{"compound": "rhombohedral MgBe3S2Se2", "space_group": "R3m", "method": "PBEsol", "theoretical smallest direct gap [eV]": 2.519}
{"compound": "orthorhombic ZrTi2HfO8", "space_group": "Pmm2", "system": "applied [010]–[001] shear of +5.4%", "method": "PBE", "theoretical smallest direct gap [eV]": 2.276}
{"compound": "monoclinic BiTl2SbTe4", "space_group": "C2/m", "method": "RPBE", "theoretical smallest direct gap [eV]": 0.161}
{"compound": "orthorhombic ZnMgSiO4", "space_group": "I212121", "method": "HSE06@PBE", "theoretical smallest direct gap [eV]": 5.406}
{"compound": "α-platinum dioxide", "space_group": "P-3m1", "system": "biaxially strained by +2.4% in the (0001) plane", "method": "PBE0@PBE", "theoretical smallest direct gap [eV]": 3.971}
{"compound": "monoclinic Rb2GeS3", "space_group": "C2/m", "system": "biaxially strained by +4.5% in the (001) plane", "method": "HSE06@PBE", "theoretical smallest direct gap [eV]": 3.459}
{"compound": "BaPbZr2O6", "space_group": "Amm2", "system": "+4.5% biaxial strain in the (001) plane", "method": "AM05", "theoretical smallest direct gap [eV]": 3.274}
{"compound": "orthorhombic ZnHg2CdS4", "space_group": "Amm2", "method": "PBE0", "theoretical smallest direct gap [eV]": 2.083}